Computed values

In2S2Se, Sb substituting for Se in a sheet, 11.1% Sb; r2SCAN meta-GGA; thickness d from the bottommost to the topmost atom: 6.442 Å; average bond length at the dopant site (6 nearest neighbors): 3.043 Å; relative change in area per atom: 0.091 %
Sn2TeSe6, neutral Se on the Sn site (SeSn) in a sheet, 27-atom supercell; HSE06 hybrid DFT; thickness d from the bottommost to the topmost atom: 3.259 Å; average outward relaxation of the first-neighbor shell around the defect: -0.026 Å; largest host-atom relaxation distance: 0.134 Å
PtPdTe3Se, neutral Te vacancy (VTe) (site 1 of 3) in a sheet, 24-atom supercell; r2SCAN+rVV10; thickness d from the bottommost to the topmost atom: 7.999 Å; average outward relaxation of the first-neighbor shell around the defect: 0.023 Å; largest host-atom relaxation distance: 0.122 Å
ordered Hf0.25Zr0.5Ti0.25S2, neutral S vacancy (VS) (site 1 of 8) in a sheet, 36-atom supercell; r2SCAN meta-GGA; thickness d from the bottommost to the topmost atom: 3.076 Å; average outward relaxation of the first-neighbor shell around the defect: 0.391 Å; largest host-atom relaxation distance: 0.417 Å
Hf2TiS5Se, neutral Se on the S site (SeS) (site 2 of 5) in a sheet, 27-atom supercell; r2SCAN meta-GGA; thickness d from the bottommost to the topmost atom: 3.163 Å; average outward relaxation of the first-neighbor shell around the defect: 0.015 Å; largest host-atom relaxation distance: 0.022 Å
MoVS3Se, I replacing S (I_{S}) (site 2 of 3) in a sheet, I doping level: 16.7%; r2SCAN meta-GGA; thickness d from the bottommost to the topmost atom: 3.491 Å; average bond length at the dopant site (3 nearest neighbors): 2.751 Å; relative change in area per atom: 3.021 %
LaH2Cl (space group R-3m), freestanding sheet, 2-layer slab; HSE06+D3; thickness d from the bottommost to the topmost atom: 17.17 Å; mean layer spacing: 10.10 Å
Zr2TaSnSe8, neutral Sn-on-Se antisite (site 7 of 8) in a sheet, 36-atom cell; r2SCAN meta-GGA; thickness d from the bottommost to the topmost atom: 3.800 Å; average outward relaxation of the first-neighbor shell around the defect: 0.316 Å; largest host-atom relaxation distance: 0.761 Å
GaF3, thin (10-10)-oriented layer, t ≈ 7 Å, outermost F atoms replaced with H; GGA-PBEsol; thickness d from the bottommost to the topmost atom: 8.134 Å; dNN between a substituted site and the rest of the film: 1.516 Å
Bi5SbSe3Te6, neutral Te vacancy (site 5 of 6) in a sheet, 30-atom cell; HSE06 hybrid DFT; thickness d from the bottommost to the topmost atom: 7.402 Å; average outward relaxation of the first-neighbor shell around the defect: -0.151 Å; largest host-atom relaxation distance: 0.441 Å
Hf2ZrTiTe8, neutral Te vacancy (next to 2 Hf and 1 Ti) in a sheet, 36-atom cell; r2SCAN meta-GGA; thickness d from the bottommost to the topmost atom: 3.723 Å; average outward relaxation of the first-neighbor shell around the defect: 0.387 Å; largest host-atom relaxation distance: 0.437 Å
Ca3Mg2Al7, thin (100)-oriented layer, approximately 14 Å thick, indexed in the ordered unit cell, with Sn on the outermost Al sites; GGA-PBEsol (remark: doubtful: a label or description may not fit the structure that was computed); thickness d from the bottommost to the topmost atom: 12.70 Å; dNN between a substituted site and the rest of the film: 2.892 Å
BaCuSF, thin (100)-oriented layer, t ≈ 8 Å, outermost F atoms replaced with H; GGA-PBEsol; thickness d from the bottommost to the topmost atom: 6.568 Å; dNN between a substituted site and the rest of the film: 2.514 Å
ordered W0.5Mo0.5S1.5Se0.5, neutral S vacancy (VS) (site 3 of 3) in a sheet, 36-atom supercell; HSE06 hybrid DFT; thickness d from the bottommost to the topmost atom: 3.348 Å; average outward relaxation of the first-neighbor shell around the defect: -0.023 Å; largest host-atom relaxation distance: 0.088 Å
HfSn4S9Se, neutral S vacancy (VS) (site 2 of 9) in a sheet, 30-atom supercell; HSE06 hybrid DFT; thickness d from the bottommost to the topmost atom: 3.627 Å; average outward relaxation of the first-neighbor shell around the defect: 0.168 Å; largest host-atom relaxation distance: 0.546 Å
VNICl3, S replacing Cl (S_{Cl}) (site 3 of 3) in a sheet, S doping level: 8.33%; r2SCAN meta-GGA; thickness d from the bottommost to the topmost atom: 5.798 Å; average distance from the dopant site to its nearest neighbor: 2.138 Å; relative change in area per atom: -0.016 %
PbZnTe2, neutral Zn vacancy (VZn) in a sheet, 36-atom supercell; r2SCAN meta-GGA; thickness d from the bottommost to the topmost atom: 5.291 Å; average outward relaxation of the first-neighbor shell around the defect: -0.320 Å; largest host-atom relaxation distance: 0.563 Å
ZrTi2SnSe8, neutral Se vacancy (VSe) (next to 1 Sn and 2 Ti) in a sheet, 24-atom supercell; r2SCAN meta-GGA; thickness d from the bottommost to the topmost atom: 3.351 Å; average outward relaxation of the first-neighbor shell around the defect: 0.213 Å; largest host-atom relaxation distance: 0.476 Å
BiIn2SbTe6, neutral In on the Te site (InTe) (site 4 of 6) in a sheet, 20-atom supercell; r2SCAN meta-GGA; thickness d from the bottommost to the topmost atom: 7.426 Å; average outward relaxation of the first-neighbor shell around the defect: 0.019 Å; largest host-atom relaxation distance: 0.538 Å
ZrBrCl, neutral Cl vacancy in a sheet, 36-atom cell; GGA-PBEsol; thickness d from the bottommost to the topmost atom: 3.766 Å; average outward relaxation of the first-neighbor shell around the defect: 0.031 Å; largest host-atom relaxation distance: 0.047 Å
Sr2NF, (001) film, about 13 Å thick, with H for the outermost F; GGA-PBEsol; thickness d from the bottommost to the topmost atom: 10.70 Å; dNN between a substituted site and the rest of the film: 2.710 Å
VSe2H (space group R3m), freestanding sheet, 1 ML; r2SCAN+D3(BJ); thickness d from the bottommost to the topmost atom: 3.357 Å; length of lattice vector a: 3.237 Å
CdMn2Br6, neutral Br vacancy (VBr) in a sheet, 36-atom supercell; GGA-PBEsol; thickness d from the bottommost to the topmost atom: 3.192 Å; average outward relaxation of the first-neighbor shell around the defect: 0.335 Å; largest host-atom relaxation distance: 0.357 Å
Ta3CSe3, neutral C vacancy (VC) in a sheet, 28-atom supercell; r2SCAN meta-GGA; thickness d from the bottommost to the topmost atom: 5.887 Å; average outward relaxation of the first-neighbor shell around the defect: -0.046 Å; largest host-atom relaxation distance: 0.068 Å
WSe2, Sc replacing W (ScW) in a sheet, Sc doping level: 14.3%; r2SCAN meta-GGA; thickness d from the bottommost to the topmost atom: 3.410 Å; average bond length at the dopant site (6 nearest neighbors): 2.660 Å; relative change in area per atom: 4.339 %
Sc2Bi2Sb2Te9, neutral Sb on the Sc site (SbSc) (site 1 of 2) in a sheet, 30-atom supercell; r2SCAN meta-GGA; thickness d from the bottommost to the topmost atom: 7.610 Å; average outward relaxation of the first-neighbor shell around the defect: 0.116 Å; largest host-atom relaxation distance: 0.175 Å
ordered PtS0.75Se1.25, N replacing Se (NSe) (site 4 of 5) in a sheet, N doping level: 10%; r2SCAN meta-GGA; thickness d from the bottommost to the topmost atom: 2.840 Å; average bond length at the dopant site (3 nearest neighbors): 2.095 Å; relative change in area per atom: -2.032 %
CaPS3, neutral S on the P site (SP) in a sheet, 40-atom supercell; r2SCAN meta-GGA; thickness d from the bottommost to the topmost atom: 3.349 Å; average outward relaxation of the first-neighbor shell around the defect: 0.088 Å; largest host-atom relaxation distance: 0.170 Å
Sr2TeBr2 (space group R-3m), freestanding sheet, 2-layer slab; HSE06+D3 (remark: doubtful: the cell may not be fully relaxed); thickness d from the bottommost to the topmost atom: 16.88 Å; mean layer spacing: 9.976 Å
Bi3InSb2Te9, neutral Te vacancy (VTe) (site 2 of 9) in a sheet, 30-atom supercell; HSE06 hybrid DFT; thickness d from the bottommost to the topmost atom: 7.543 Å; average outward relaxation of the first-neighbor shell around the defect: 0.130 Å; largest host-atom relaxation distance: 0.543 Å
CaO4Cl2, neutral Ca vacancy (VCa) in a sheet, 28-atom supercell; r2SCAN meta-GGA; thickness d from the bottommost to the topmost atom: 4.407 Å; average outward relaxation of the first-neighbor shell around the defect: 0.424 Å; largest host-atom relaxation distance: 0.460 Å
HfSHBr (space group R3m), freestanding sheet, 1 ML; HSE06+D3; thickness d from the bottommost to the topmost atom: 3.487 Å; length of lattice vector a: 3.502 Å